DFT results

| Formula | Symmetry | Functional | Volume [Å³/atom] |
|---|---|---|---|
| BiAlF6 | P4122 | PBE0 | 20.7 |
| Cd3 Se4 Tl2 | Pmc2₁, #26 | r2SCAN+rVV10 | 29.4 |